First-principles data

1. ε-Cu3Sn (space group Pmmn): r2SCAN plasma energy 7.5 eV, root mean square Fermi speed 1.10 ×10⁶ m/s, coupling weighted logarithmic mean phonon energy 12 meV, coupling weighted root mean square phonon energy 15 meV, lambda times mean square phonon energy 61 meV², phonon energy below which half of lambda lies 13 meV
2. Ca₂Bi₂O₂Se₃ (space group C2/m), hole carriers: r2SCAN + spin-orbit coupling (remark: The undoped crystal's own electrons and holes change the coefficient by 10 μV/K or more up to 10¹⁸ per cm³ at 900 K, and the second set's often at heavier doping and lower temperature too. Those values hang on the gap, and on giving electrons and holes the same relaxation time. r2SCAN usually makes a gap too narrow. HSE06 gives these bands a gap of 0.97 eV) highest power factor over relaxation time (with a coefficient of at least 100 microvolt per K, 300 K) 3.8 ×10¹⁰ W/(m K² s), highest power factor over relaxation time (with a coefficient of at least 100 microvolt per K, 600 K) 22 ×10¹⁰ W/(m K² s)